| compound | space group | system | method | result |
|---|---|---|---|---|
| Li2MgI4 (lithium magnesium iodide) | Cmmm, #65 | - | PBEsol | formation energy per atom -1.34 eV atom⁻¹ |
| Zn-Ir-Sn compound ZnIr2Sn2 | P-3m1, #164 | keeping the MgIr2Sn2 lattice | r2SCAN | mean nearest-neighbor separation 2.705 Å; average Zn-site bond length (6 nearest neighbors) 2.736 Å |
| Ba3MgN (barium magnesium nitride) | Pm-3m, #221 | - | r2SCAN | near-Fermi-level density of states (DOS, window half-width ≈ 0.2 eV) 0.995 states/eV per atom; direction-averaged Drude plasma frequency 2.988 eV; bulk resistivity × MFP, directional mean 23.31 10⁻¹⁶ Ω m² |
| InGa3As2Sb2 | R3m, #160 | - | r2SCAN | mean atomic volume 27.2 A^3/atom |
| W2Nb2S4Te3Se | Pm, #6 | - | rVV10 | formation energy per atom -0.61 eV atom⁻¹ |
| ordered Lu2Te2.5S0.5 | Pm, #6 | - | vdW-DF2 | harmonic mean of the directional hole effective masses 0.301 mₑ; energy of mixing ΔE_mix (reference states: Lu2Te3 and Lu2S3, both in space group P21/m) 9.885 meV/atom |
| Ti-Mo-Al compound Ti2MoAl5 | Pmm2, #25 | - | r²SCAN+rVV10 | formation energy per atom -0.37 eV atom⁻¹ |
| Zr-Cu-Ga compound ZrCu2Ga | Fm-3m, #225 | uniaxially strained by -1.5% along [111] | optB88-vdW | near-Fermi-level density of states (DOS, window half-width ≈ 0.2 eV) 0.308 states/eV per atom; average Fermi velocity 7.245 10⁵ m/s; E_strained − E_unstrained 1.967 meV/atom; uniaxial stress (tension positive) -2.743 GPa |
| Sc2Si3Ge | R-3m | - | HSE06 | mean atomic volume 16.8 A^3/atom |
| Ta-Ni-Sn compound TaNi2Sn | Fm-3m, #225 | - | LDA | mean atomic volume 13.9 A^3/atom |
| KNaSnPbBr6 | R3 | - | PBEsol | mean atomic volume 34.7 A^3/atom |
| Hf-Fe-Ni compound Hf4FeNi | P4/mmm, #123 | - | PBEsol | lowest ω_opt(Γ) (< 0 if imaginary) 45.94 1/cm |